First-principles data

We ran r2SCAN+U on Fe21Ga7O40 (space group C2, #5) and found that its density is 5.22 g/cm³ and its energy above the lowest-energy combination of other phases is 27 meV per atom.
When Ag4NiTe4 (space group Immm) is calculated with r2SCAN+rVV10, the magnetization M is 0.00 Bohr magnetons per atom.
When Ni2ZrRuCl12 (space group P312, #149) is calculated with r2SCAN+U+rVV10, the heat of formation is -1.25 eV atom⁻¹.
When Er2MnAl3 (space group R-3m, #166) is calculated with r²SCAN, the shear modulus is 64 GPa and the elastic modulus is 153 GPa.
When ZnGe2P2 (space group P-3m1) is calculated with r2SCAN+rVV10, the density is 5.02 g/cm³, the energy above the lowest-energy combination of other phases is 303 meV per atom, the cohesive energy E_c is 3.30 eV atom⁻¹ and the electronic density of states at the Fermi level N(E_F) is 0.18 per eV per atom.
Experiment gives AlN (P63mc) a shear modulus of 126 GPa (ceramic, hot-pressed). Experiment gives AlN (hexagonal, P63mc) a Young's modulus of 345 GPa. When layered hexagonal AlN is calculated with r²SCAN, the shear modulus is 135 GPa and the elastic modulus is 337 GPa.
We ran r²SCAN on the Ba6SrBr14(21-34) surface (space group R-3, #148) and found that its surface energy γ is 0.27 J/m2.
When NiIr2O5 (space group Cm) is calculated with r2SCAN+U, the heat of formation is -1.05 eV atom⁻¹.
When InGa2AlO6 (space group P63/mcm) is calculated with r²SCAN, the density is 5.56 g/cm³, the energy above the lowest-energy combination of other phases is 183 meV per atom and the cohesive energy E_c is 5.02 eV atom⁻¹.
When LiMnO2 (space group I4_1/a, #88) is calculated with r2SCAN+U, the magnetization M is 0.00 Bohr magnetons per atom.
We ran HSE on Ba3Sr6La6Al6Re4O35 (space group Immm, #71) and found that its calculated VBM–CBM gap is 1.54 eV.
When the (120) surface of Li2AgVO4 (space group Pmn21) is calculated with r²SCAN, the surface energy γ is 0.49 J/m2.
When Mg6FeRu3 (space group R32, #155) is calculated with r²SCAN, the shear modulus is 48 GPa and the elastic modulus is 124 GPa.
We ran r²SCAN on MgFeAg2 (space group Pmma) and found that its density is 7.56 g/cm³, its energy above the lowest-energy combination of other phases is 48 meV per atom, its cohesive energy E_c is 3.10 eV atom⁻¹ and its electronic density of states at the Fermi level N(E_F) is 0.36 per eV per atom.
We ran r2SCAN+U+rVV10 on Co2SnO5 (space group P21/c) (no spin) and found that its heat of formation is -1.43 eV atom⁻¹.
When Nb2VGa (space group P4_2/mmc, #131) is calculated with r²SCAN, the heat of formation is -0.20 eV atom⁻¹.